{"compound": "CaZrGeO5", "space_group": "P-1", "method": "Boltzmann equation in r²SCAN", "share of the lattice thermal conductivity that is tunnelling between modes at 300 K by the Boltzmann equation in r2SCAN [%]": 20.48, "ratio of the best direction's lattice thermal conductivity to the worst's at 300 K by the Boltzmann equation in r2SCAN": 1.35, "lattice thermal conductivity in its worst direction at 300 K by the Boltzmann equation in r2SCAN [W/(m K)]": 2.32, "mean width of the phonons, as a share of their frequency, in r2SCAN at 300 K [%]": 3.5, "mean lattice thermal conductivity at 300 K by the Boltzmann equation in r2SCAN [W/(m K)]": 2.78}